First-principles data

We ran HSE06-D3(BJ) on r²SCAN+rVV10 geometries on a bilayer of BiTeI (Te-Bi-I from the bottom) midway between AbC AbC and AbC BcA stacking (bottom-up stacking notation, uppercase anions) (remark: not checked against measurements; sensitive to the layer spacing, which this method didn't relax) and found that its stacking energy relative to AbC AbC is 41.38 meV per unit cell.

We ran r²SCAN+rVV10 on a parallel bilayer of CdCl2 with its upper layer shifted 1/6 of the cell's long diagonal from AbC CaB stacking (in-plane positions lettered from the bottom up, anions as capitals, AbC AbC corresponds to 1/3) (remark: not checked against measurements) and found that its stacking energy relative to AbC AbC is 38.00 meV per unit cell and its vdW gap d_vdW (atomic plane to atomic plane) is 3.381 Å.

We ran r²SCAN+rVV10 on a parallel bilayer of CdBr2 with its upper layer shifted 1/6 of the cell's long diagonal from AbC CaB stacking (sites lettered from the bottom, anions in capitals, AbC AbC is at 1/3) (remark: not checked against measurements) and found that its stacking energy relative to AbC AbC is 39.68 meV per unit cell and its vdW gap d_vdW (atomic plane to atomic plane) is 3.581 Å.

When a bilayer of HfSSe (S-Hf-Se from the bottom) midway between AbC AbC and AbC BcA stacking (bottom-up stacking notation, uppercase anions) is calculated with DFT-LDA (remark: not checked against measurements), the stacking energy relative to AbC AbC is 33.36 meV per unit cell, the vdW gap d_vdW (atomic plane to atomic plane) is 3.023 Å and the potential step (top vacuum minus bottom vacuum) is -108.3 mV.

When a parallel bilayer of CdI2-type ZnBr2 on SnSe2 with its upper layer shifted 5/6 of the cell's long diagonal from AbC CaB stacking (sites lettered from the bottom, anions upper-case, strained to a shared lattice, AbC AbC at 1/3) is calculated with r²SCAN+rVV10 (remark: not checked against measurements), the stacking energy relative to AbC AbC is 39.82 meV per unit cell, the vdW gap d_vdW (atomic plane to atomic plane) is 3.624 Å and the potential step (top vacuum minus bottom vacuum) is 59.2 mV.

When a parallel bilayer of CdI2-type ZnBr2 on PtSe2 in AbC CaB stacking (sites lettered from the bottom, anions in capitals, strained to a common lattice) is calculated with rev-vdW-DF2 (remark: not checked against measurements; sensitive to the choice of valence shells), the stacking energy relative to AbC AbC is 65.04 meV per unit cell and the vdW gap d_vdW (atomic plane to atomic plane) is 3.796 Å.

When HfSSe (Se-Hf-S from the top) on SnS₂ in the AbC BcA stacking (sites labeled bottom to top, uppercase for anions and lowercase for cations, strained to the same lattice parameter) is calculated with DFT-LDA (remark: not checked against measurements), the stacking energy relative to AbC AbC is 24.10 meV per unit cell, the vdW gap d_vdW (atomic plane to atomic plane) is 2.936 Å, the potential step (top vacuum minus bottom vacuum) is 63.5 mV, the interlayer C-mode frequency (rigid-layer approximation) is 12.2 cm^-1 and the rigid-layer breathing mode frequency is 31.1 cm^-1.

When parallel-stacked MgCl₂ on top of SnS₂ with AbC CaB stacking (sites labeled bottom to top, uppercase for anions and lowercase for cations, strained to the same lattice parameter) is calculated with optB86b-vdW (remark: not checked against measurements), the stacking energy relative to AbC AbC is 56.81 meV per unit cell, the vdW gap d_vdW (atomic plane to atomic plane) is 3.653 Å and the potential step (top vacuum minus bottom vacuum) is 54.2 mV.